{"compound": "Ti(CH3NCH2) adsorbate on the N/Ti-terminated TiN(100) facet", "method": "rev-vdW-DF2", "shortest bond from adsorbate Ti to surface N [Å]": 1.88, "shortest bond from adsorbate Ti to surface Ti [Å]": 2.86, "shortest bond from adsorbate N to surface Ti [Å]": 2.18, "longest Ti-C bond length within the adsorbate [Å]": 2.51, "longest C-H bond length within the adsorbate [Å]": 1.16, "Ti-N bond length within the adsorbate [Å]": 2.03}